DFT results

formula, symmetry, system, theory, result
MnFe2Pt2Ni5, P4mm, "Ga substituting for Ni (site 5 of 5), 20% Ga", PBEsol+DMFT, largest paramagnetic-state d-shell local moment at long times 2.712 Bohr magnetons; max. instantaneous d moment 3.090 Bohr magnetons
MoNb10, "C2/m, #12", -, MS0, DOS near E_F (about ±0.4 eV) 1.274 states/eV per atom
ZnHgBeTe3, "Imm2, #44", -, DFT-HSE06, cell length a 4.282 Å; unit-cell parameter b 4.290 Å; lattice constant c 18.67 Å; ρ 6.369 g/cm3; average nearest-neighbor distance 2.600 Å; minimum nearest-neighbour distance 2.500 Å
AuPtNb, "Cmcm, #63", -, DFT-PBEsol, formation energy per atom -0.5 eV per atom